At the r²SCAN+rVV10//rev-vdW-DF2 level, AlF surface species on a Ni2Al3(10-11) slab with aluminum termination (remark: the same calculation in rev-vdW-DF2 missed its lab check on binding energies) shows a harmonic free energy of adsorption at 10 Pa (200 °C) of -1.25 eV, a harmonic free energy of adsorption at 10 Pa (300 °C) of -1.02 eV and a harmonic free energy of adsorption at 10 Pa (400 °C) of -0.79 eV.